Computed values

With PBE, we obtain for niobium replacing hafnium (site 2 of 2) in ordered HfGe0.5Si0.5O4 in I-4, no. 82 (1/4 substitution) a total spin magnetic moment of the cell of 1 Bohr magnetons.
With MACE-MPA-0 (machine-learned potential), we obtain for silicon replacing antimony in permingeatite (Cu3SbSe4) (1/4 substitution) an energy of substitution of -0.80 eV.
With MACE-MPA-0 (machine-learned potential), we obtain for Co4Pd in Immm a bulk elastic modulus of 182 GPa.
As measured, Na3PaF8 (I4/mmm) has a = 5.493, c = 10.97 Å. Calculations on sodium octafluoroprotactinate(V) in I4/mmm, no. 139 with PBEsol yield an a-axis length of 5.453 Å and a length of lattice vector c of 10.87 Å.
With LDA, we obtain for a (11-20)-oriented intermetallic Mg2NiZnSn2 surface in R3m, no. 160 (t_film = 8.7 Å) (remark: doubtful: it includes the strain energy of another functional's geometry) a surface energy γ of 1.17 J m-2.
Calculations on an atomically thin sheet of BiSbSe2I2 in Pmc2_1, no. 26 (1L) with LDA yield an electron affinity χ of 4.50 eV.
Calculations on phosphorus replacing nitrogen (next to 2 Hf and 4 Zr) in ordered Hf0.25Zr0.75N in Cmmm, no. 65 (25% P substitution) with r2SCAN yield a DOS within ~0.4 eV of E_F of 0.307 states/eV per atom.
With PBEsol, we obtain for ruthenium replacing iron in filled skutterudite LaFe4P12 (12.5% Ru substitution) an a-axis length of 7.780 Å, a mean dopant-site bond length (CN = 6) of 2.323 Å and a change in average atomic volume of 1.452 %.